{"formula": "RhCo (110)", "sg": "No. 123", "case": "t_film = 9.2 Å", "xc": "DFT-r2SCAN", "work function [eV]": 4.7}
{"formula": "Bi2Se2Te", "sg": "Immm", "case": "(100) surface, 12.7 Å film", "xc": "DFT-r2SCAN", "surface energy [J/m²]": 0.2}
{"formula": "MnCuGa (11-20)", "sg": "No. 194", "case": "t_film = 8.2 Å", "xc": "DFT (LDA)", "magnetic moment [μB per atom]": 1.1}
{"formula": "ε-Fe5Al8", "case": "substitutional As impurity at the Al site (AsAl) (12-fold site), on 1 of 16 sublattice sites", "xc": "r2SCAN+rVV10", "density of states within about 0.4 eV of the Fermi level [states/eV per atom]": 0.363, "spin polarisation near the Fermi level [%]": -20.34, "net spin moment of the cell [μB]": 18.01, "largest spin moment on one atom [μB]": 2.357}
{"formula": "LiTlSe2 (110)", "sg": "No. 122", "case": "t_film = 6.3 Å", "xc": "DFT (LDA)", "ionization energy [eV]": 5.7}
{"formula": "CaYSe2", "sg": "No. 123", "case": "substitutional Na impurity at the Ca site (NaCa), on 1 of 8 sublattice sites", "xc": "DFT-HSE06", "density of states within about 0.4 eV of the Fermi level [states/eV per atom]": 0.238}
{"formula": "MgLuAlO4", "sg": "No. 160", "case": "neutral Mg antisite on the Al site (MgAl), 28 atoms per supercell", "xc": "DFT-r2SCAN", "mean outward shift of the defect site's first shell of neighbours [Å]": 0.132, "largest shift of a host atom [Å]": 0.177}
{"formula": "Zr2CoGa", "sg": "No. 11", "xc": "PET-OMat-S (machine-learned potential)", "remark": "doubtful: it relaxed to a cell whose proportions differ from the given one's by over 8%", "bulk modulus [GPa]": 119}
{"formula": "ScZrRuFe", "sg": "F-43m", "xc": "MACE-MPA-0 (machine-learned potential)", "bulk modulus [GPa]": 153}
{"formula": "ScTiAl6", "sg": "No. 123", "case": "neutral Al vacancy (VAl) (next to 8 Al, 2 Sc and 2 Ti), 32 atoms per supercell", "xc": "DFT-HSE06", "density of states within about 0.4 eV of the Fermi level [states/eV per atom]": 0.288}
{"formula": "Ir6CoGa5 (001)", "sg": "No. 71", "case": "t_film = 6.4 Å", "xc": "DFT-HSE06", "magnetic moment [μB per atom]": 0.2}
{"formula": "Mg2LaInSi (100)", "sg": "No. 107", "case": "t_film = 4.4 Å", "xc": "DFT-r2SCAN", "work function [eV]": 3.4}